| crystal | symmetry | theory | calculated E_gap [eV] |
|---|---|---|---|
| Rb3Ta3W13S32 | P-6 | r²SCAN+rVV10 | 1.83 |
| Ir3Sb2Te9 | Cmcm | DFT-r2SCAN | 0.00 |
| Hg2Cd3TeS4 | I-4m2 | DFT-HSE06 | 0.67 |
| Ni3Rh2O6 | C2/m | r²SCAN+U | 1.42 |
| Rb3BAs2 | Immm | DD-r²SCANH with spin-orbit coupling | 2.73 |
| Cu7Al2O10 | C2/m | r²SCANh | 1.79 |
| Zn24Be7SnTe32 | P-43m | HSEsol | 1.60 |
| GdLu2Al5O12 | I4122 | DFT-HSE06 | 6.26 |